Computed values

| Crystal | Space group | Case | Method | Remark | Result |
|---|---|---|---|---|---|
| β-Si3N4 | P63/m | vacancy of Si next to interstitial O, charge -3, spin 1/2, about Cs symmetry, nucleus: N with 2 Si at 1.61 to 1.62 Å, 3.65 Å from the atom with the most spin | r2SCAN on HSE06 geometries | - | ¹⁴N quadrupole coupling constant e²qQ/h 1.07 MHz; spin density integrated over the atom's Voronoi cell 0.032 electrons |
| wurtzite AlN | P63mc | C on N's site, charge +1, spin 1, about C1 symmetry, nucleus: N with 4 Al at 1.87 to 1.91 Å, 3.09 Å from the atom with the most spin, mean of 3 alike | r2SCAN on HSE06 geometries | - | ¹⁴N quadrupole coupling constant e²qQ/h 0.46 MHz; spin density integrated over the atom's Voronoi cell 0.069 electrons |
| α-quartz SiO2 | P3221 | N on O's site next to interstitial F, charge +1, spin 1/2, about C1 symmetry, nucleus: N with 1 F at 1.33 Å and 2 Si at 1.84 to 1.85 Å, part of the defect and with the most spin | r2SCAN on HSE06 geometries | the sign means little, as η is near 1 | ¹⁴N quadrupole coupling constant e²qQ/h 6.27 MHz |
| disilicon dinitride oxide | Cmc21 | complex of a missing N atom and an O-on-N antisite (VN–ON), charge +1, spin 1/2, about C1 symmetry, nucleus: N with 3 Si at 1.71 to 1.74 Å, 4.7 Å from the atom with the most spin | r2SCAN on HSE06 geometries | this charge is never the stable one | ¹⁴N quadrupole coupling constant e²qQ/h -1.81 MHz; spin density integrated over the atom's Voronoi cell 0.060 electrons |
| hexagonal boron nitride | - | missing N atom (VN), at the measured lattice, charge 0, spin 1/2, about Cs symmetry, nucleus: N with 3 B at 1.44 to 1.45 Å, 3.94 Å from the atom with the most spin, mean of 2 alike | r2SCAN on HSE06 geometries | - | ¹⁴N quadrupole coupling constant e²qQ/h -0.02 MHz; spin density integrated over the atom's Voronoi cell 0.005 electrons |
| wurtzite gallium mononitride | P63mc | complex of a missing Ga atom and B on the Ga site (VGa–BGa), charge -2, spin 1/2, about C1 symmetry, nucleus: N with 1 B at 1.60 Å and 2 Ga at 1.99 to 2.00 Å, with the most spin | r2SCAN on HSE06 geometries | - | ¹⁴N quadrupole coupling constant e²qQ/h 3.31 MHz; spin density integrated over the atom's Voronoi cell 0.808 electrons |
| wurtzite zinc monoxide | P63mc | complex of N on the O site and Cu on the Zn site (NO–CuZn), charge 0, spin 1, about C1 symmetry, nucleus: N with 1 Cu at 1.82 Å and 3 Zn at 1.96 to 2.06 Å, part of the defect, 1.82 Å from the atom with the most spin | r2SCAN on HSE06 geometries | - | ¹⁴N quadrupole coupling constant e²qQ/h 1.87 MHz; spin density integrated over the atom's Voronoi cell 0.669 electrons |
| rutile tin(IV) oxide | - | N on the O site (NO), charge +3, spin 1, about C1 symmetry, nucleus: N with 1 O at 1.27 Å and 1 Sn at 2.22 Å, part of the defect and with the most spin | r2SCAN on HSE06 geometries | this charge is never the stable one | ¹⁴N quadrupole coupling constant e²qQ/h 2.18 MHz; spin density integrated over the atom's Voronoi cell 1.220 electrons |
| diamond-cubic Ge | Fd-3m | N on Ge's site, at the measured lattice, charge 0, spin 1/2, about C3v symmetry, nucleus: N with 4 Ge at 2.10 to 2.13 Å, part of the defect, 2.12 Å from the atom with the most spin | r2SCAN on HSE06 geometries | probably depends on the cell's size; sensitive to the k-mesh | ¹⁴N quadrupole coupling constant e²qQ/h 0.20 MHz; spin density integrated over the atom's Voronoi cell 0.076 electrons |
| diamond (carbon) | - | complex of a monovacancy and a substitutional N atom (VC–NC), charge -2, spin 1/2, about Cs symmetry, nucleus: N with 3 C at 1.46 Å, part of the defect, 2.73 Å from the atom with the most spin | r2SCAN on HSE06 geometries | - | ¹⁴N quadrupole coupling constant e²qQ/h -7.43 MHz; spin density integrated over the atom's Voronoi cell 0.005 electrons |
| InGaZnO4 | P2/m | Li on Zn's site next to N on O's site, Ga and Zn ordered in rows, charge +1, spin 1/2, on the O site with 2 Ga and 2 Zn at a mean 2.03 Å, about C1 symmetry, nucleus: N with 1 O at 1.35 Å and 2 Ga at 1.90 to 2.10 Å, part of the defect and with the most spin | r2SCAN on HSE06 geometries | this charge is never the stable one | ¹⁴N quadrupole coupling constant e²qQ/h -4.65 MHz; spin density integrated over the atom's Voronoi cell 0.505 electrons |